Computed values

With r²SCAN, we obtain for Ta4CO (C2/m) an average of the 6 shortest interatomic distances from the O site of 2.233 angstrom.
With r²SCAN, we obtain for Sc4GeSe2O (P2/m) an average of the 6 shortest interatomic distances from the O site of 2.433 angstrom.
Calculations on ScHfTi$_{2}$O$_{4}$ (P2/m) with r²SCAN yield an average of the 6 shortest interatomic distances from the O site of 2.195 angstrom.